Q: What does r2SCAN meta-GGA give for TiRbSe$_{2}$ (001) (C2/c, #15) (film thickness 11.0 Å)?
A: The magnetic moment is 0.2 Bohr magnetons per atom.

Task: estimate the HSEsol result for Cu$_{2}$NiPd (11$\bar{2}$0) (R$\bar{3}$m, #166) (film thickness 3.9 Å).
Answer: magnetic moment 0.2 Bohr magnetons per atom